Simulation summary

Within r2SCAN meta-GGA, the aluminum-terminated CsCl-type NiAl(100) surface after adsorption of one sulfur atom per cell (lateral cell area of 131 Å²) is found to have a mean Al-S bond length between added atoms and substrate of 2.53 angstrom.